DFT results

Formula & Symmetry & Method & Result \\
\hline
Hf$_2$Nb$_4$In$_3$C$_3$ & C2/c & r²SCAN & states at the Fermi level per eV per atom of its element (Hf 5d) 0.35; states at the Fermi level per eV per atom of its element (Nb 4d) 0.60; states at the Fermi level per eV per atom of its element (In 5s) 0.010; states at the Fermi level per eV per atom of its element (In 5p) 0.14; states at the Fermi level per eV per atom of its element (C 2p) 0.061 \\
Gd$_2$Mg$_3$Ni$_2$ & Cmmm & r²SCAN & states at the Fermi level per eV per atom of its element (Gd 5d) 0.82; states at the Fermi level per eV per atom of its element (Gd 4f) 0.032; states at the Fermi level per eV per atom of its element (Ni 3d) 0.41 \\